HfPdCu(100) surface [#107], thickness t = 8.4 Å by GGA-PBEsol → work function φ 4.1 eV